Computed values

r2SCAN+rVV10 with HSE06 band edges run on Nb(110) (Im-3m) deposited on SrTiO3(100) (Pm-3m) (remark: this method failed a lab check: a barrier's change between two metals on one substrate) finished: n-type Schottky barrier = 0.215 eV, p-type Schottky barrier = 3.12 eV
r2SCAN+rVV10 with HSE06 band edges run on Ag(100) (Fm-3m) deposited on KCl(100) (Fm-3m) (remark: this method failed a lab check: a barrier's change between two metals on one substrate) finished: n-type Schottky barrier = 2.57 eV, p-type Schottky barrier = 4.02 eV
r2SCAN with HSE06 band edges run on NiGe/Si(001) finished: n-type Schottky barrier = 0.560 eV, p-type Schottky barrier = 0.559 eV
r2SCAN+rVV10 with HSE06 band edges run on AuZn(110) (Pm-3m) deposited on HfSe3(001) (P21/m) (remark: this method failed a lab check: a barrier's change between two metals on one substrate) finished: n-type Schottky barrier = 0.203 eV, p-type Schottky barrier = 0.624 eV
r2SCAN+rVV10 with HSE06 band edges run on MnIr(112) (P4/mmm) deposited on LiBr(110) (Fm-3m) (remark: this method failed a lab check: a barrier's change between two metals on one substrate) finished: n-type Schottky barrier = 3.24 eV, p-type Schottky barrier = 2.90 eV
r2SCAN with hybrid band edges run on amorphous Ba0.6Nd0.4O1.2 on 4H-SiC (remark: a learned potential made the glass; this method failed a lab check: barrier for electrons; 4f levels left out) finished: electron tunneling barrier = -0.0710 eV
r2SCAN+rVV10 with HSE06 band edges run on Ga(001) (Cmce) deposited on MgO(100) (Fm-3m), coincidence cell 2 (remark: this method failed a lab check: a barrier's change between two metals on one substrate) finished: n-type Schottky barrier = 3.25 eV, p-type Schottky barrier = 3.45 eV
r2SCAN+rVV10 with HSE06 band edges run on HfSiS(001) (P4/nmm) deposited on Na2S(110) (Fm-3m) (remark: this method failed a lab check: a barrier's change between two metals on one substrate) finished: n-type Schottky barrier = 2.30 eV, p-type Schottky barrier = 1.28 eV
r2SCAN+rVV10 with HSE06 band edges run on Ti3Al(0001) (P63/mmc) deposited on GaAs(110) (F-43m) (remark: this method failed a lab check: a barrier's change between two metals on one substrate) finished: n-type Schottky barrier = 0.449 eV, p-type Schottky barrier = 0.856 eV
r2SCAN+rVV10 with HSE06 band edges run on Hf3Te2(001) (I4/mmm) deposited on LaOBr(001) (P4/nmm) (remark: this method failed a lab check: a barrier's change between two metals on one substrate) finished: n-type Schottky barrier = 1.39 eV, p-type Schottky barrier = 3.63 eV
r2SCAN with HSE06 band edges run on CaSi/Ge(110) finished: n-type Schottky barrier = 0.578 eV, p-type Schottky barrier = 0.0750 eV
r2SCAN+rVV10 with HSE06 band edges run on ZrSi2(001) (Cmcm) deposited on BN(110) (F-43m) (remark: this method failed a lab check: a barrier's change between two metals on one substrate) finished: n-type Schottky barrier = 3.19 eV, p-type Schottky barrier = 2.60 eV
r2SCAN+rVV10 with HSE06 band edges run on TiN(100) (Fm-3m) deposited on C(111) (Fd-3m) (remark: this method failed a lab check: a barrier's change between two metals on one substrate) finished: n-type Schottky barrier = 4.04 eV, p-type Schottky barrier = 1.27 eV
r2SCAN+rVV10 with HSE06 band edges run on TiC(100) (Fm-3m) deposited on BaSnO3(100) (Pm-3m) (remark: this method failed a lab check: a barrier's change between two metals on one substrate) finished: n-type Schottky barrier = -0.395 eV, p-type Schottky barrier = 2.98 eV
r2SCAN with HSE06 band edges run on Ni2Si on Si(001) finished: n-type Schottky barrier = 0.563 eV, p-type Schottky barrier = 0.556 eV; vs measured: Ni2Si on Si: Schottky barrier for electrons 0.66 eV (n-type Si, polycrystalline silicide, same on (111) and (100))
r2SCAN+rVV10 with HSE06 band edges run on Pm-3m NiAl(110) on P63/mmc InGaO3(0001), fit 2 (remark: this method failed a lab check: a barrier's change between two metals on one substrate) finished: n-type Schottky barrier = -0.357 eV, p-type Schottky barrier = 3.65 eV